First-principles data

Task: estimate the r²SCAN + SOC result for holes in hexagonal LaSeF (space group P$\bar{6}$m2).
Answer: Seebeck coefficient α for a doping density of 1e+18/cm³ at 300 K 473 uV/K, Seebeck coefficient α for a doping density of 1e+19/cm³ at 300 K 284 uV/K, Seebeck coefficient α for a doping density of 1e+20/cm³ at 300 K 141 uV/K and Seebeck coefficient α for a doping density of 1e+21/cm³ at 300 K 48 uV/K

Q: What does HSE06 + SOC give for holes in ZnO (space group P3m1)?
A: The Seebeck coefficient α for a doping density of 1e+18/cm³ at 300 K is 648 uV/K, the Seebeck coefficient α for a doping density of 1e+19/cm³ at 300 K is 451 uV/K, the Seebeck coefficient α for a doping density of 1e+20/cm³ at 300 K is 259 uV/K and the Seebeck coefficient α for a doping density of 1e+21/cm³ at 300 K is 98 uV/K.